DD-r²SCANH predicts that the Au$_{Mg}$ defect (site 2 of 2) in Mg$_{2}$ZnWO$_{6}$ (R3, rhombohedral) (on 1 of 8 sublattice sites) has a theoretical widest gap near the Fermi level of 1.894 eV, a theoretical gap between filled and empty levels of 0.000 eV, a net spin moment of the cell of 1 μB and a largest spin moment on one atom of 0.569 μB. r²SCAN gives the (100) Cs$_{2}$OsO$_{2}$Cl$_{4}$ surface (I4/mmm, tetragonal) (thickness t = 7.2 Å) an electron affinity of 4.14 eV. r²SCAN+rVV10 gives L12 Pt3Sn (Pm-3m) a density of states within about 0.4 eV of the Fermi level of 0.323 states/eV per atom. r²SCAN predicts that the (10$\bar{1}$0) CaMgPt$_{2}$Al$_{2}$ surface (P$\bar{3}$m1, trigonal) (thickness t = 7.6 Å) has a surface energy of 1.61 J/m².